We ran HSEsol on LaCoNb2O7Br [P4/mmm] (+1.5% biaxial strain in the (001) plane) and found that its largest single-site spin moment (m_max) is 2.693 μB.
When C12H7NO3 [P-1] (at 3 GPa) is calculated with rSCAN, the calculated direct gap E_g,dir is 1.998 eV.
We ran r2SCAN on Au₂Rb₅KBr₄ [C2/m, #12] (remark: doubtful) and found that its electron effective mass is 0.78 m0.
We ran AM05 on Sn₅SiGe₆ [P3m1, #156] and found that its electronic density of states near the Fermi level (within about 0.4 eV) is 0.090 states/eV per atom.
We ran AM05 on Al₄NiCoIr₂ [P4mm, #99] (remark: doubtful: it includes the strain energy of another functional's geometry) and found that its formation enthalpy is -0.79 eV/atom.
When NiCu₅Cr₂ [I4/mmm, #139] is calculated with HSE06 (remark: doubtful: it includes the strain energy of another functional's geometry), the formation enthalpy is 0.10 eV/atom.
We ran PET-OMat-S+D3(BJ) (machine-learned potential) on Li₄NCl [R3̄m, #166] and found that its V/N is 11.7 Å^3/atom.
When Zn₂CuBa [R3̄m, #166] is calculated with r2SCAN, the calculated band gap E_g is 0.00 eV.
We ran r2SCAN on TiZrHfO₆ [P3m1, #156] and found that its unit cell dimension a is 3.541 angstrom, its c lattice constant is 8.538 angstrom, its mass per unit volume is 7.407 g/cm^3 and its mean NN distance is 2.113 angstrom.
We ran PBEsol on BaSrCa₄P₂Bi₂ [I4mm, #107] and found that its Θ_D (elastic) is 190.5 K.
When Zr2Au2Al3Ga [Fmmm] is calculated with PBEsol, the V/N is 17.1 Å^3/atom.
When ScGa₂B₂N₅ [R3m, #160] (cell parameters taken from Ga₂AlB₂N₅) is calculated with r2SCAN, the energy at which optical absorption first reaches 10 per micrometre is 3.961 eV, the reflectance (589 nm) is 18.07 %, the refractive index at a wavelength of 589 nm is 2.478, the optical constant k at λ = 589 nm is 0.000, the refractive index at a wavelength of 193 nm is 2.669 and the optical constant k at λ = 193 nm is 0.864.
We ran r2SCAN on Zn₅Hg₃S₅Se₃ [P3m1, #156] (biaxial ε_∥ = -1%, (0001) plane) (remark: doubtful: the gap is so narrow that the bands may be crossed or inverted) and found that its calculated direct gap E_g,dir is 0.085 eV.
We ran DD-r²SCANH on C₄H₃N₃ [Pc, #7] (+4.5% [001] uniaxial strain, lateral dimensions fixed) and found that its calculated band gap E_g is 7.45 eV.
When RuHf₃Sr₄O₁₂ [P4/mmm, #123] is calculated with r2SCAN, the total magnetic moment per atom is 0.11 μ_B/atom.
When Al₂InN₂As [P3m1, #156] is calculated with vdW-DF2, the electronic density of states near the Fermi level (within about 0.4 eV) is 0.249 states/eV per atom.